bare TiN(100) slab, reaction MoO2Cl2 → MoO2Cl* + Cl* at a full inhibitor layer of iodoethane (bound by EtI → C2H5* + I*; 1.7 per nm²), 1.78 nm² surface unit cell; r2SCAN+rVV10; Bader charge of the reacting Ti atom at the transition state: 1.91 e; Bader charge of the reacting Mo atom at the transition state: 1.78 e; Bader charge of the reacting Cl atom at the transition state: -0.68 e